Computed values

Q: What does LDA give for MoWO6 [P4mm] (-1.6% uniaxial strain along [110])?
A: The calculated direct band gap is 0.192 eV.

Task: estimate the r²SCAN result for TaRuFeIn [F4̄3m].
Answer: K_0 228 GPa

Task: estimate the r²SCAN result for TaVPt2Se8 [P-1] (remark: doubtful: it includes the strain energy of another functional's geometry).
Answer: formation energy -0.6 eV/atom

Q: What does r²SCAN give for SrSiOSe2 [P212121]?
A: The formation energy is -2.0 eV/atom.